DFT (r2SCAN) predicts that a self-trapped hole in Ba3MgTa2O9 (P-3m1) has a trapping energy of 0.50 eV, a level above valence band of 1.68 eV, a distortion energy of 1.18 eV and a hopping barrier of 0.16 eV. DFT (r2SCAN) gives a self-trapped electron in ZnAlON (Pmc21) (remark: no self-trapped carrier was found) a trapping energy of 0.00 eV. r2SCAN+rVV10 predicts that a self-trapped hole polaron in Al2As3K3 (P2_1/m) (remark: no self-trapped carrier was found) has a trapping energy of 0.00 eV. DFT (r2SCAN) predicts that a self-trapped hole polaron in CuH3Na2 (Cmce) has a trapping energy of 0.16 eV.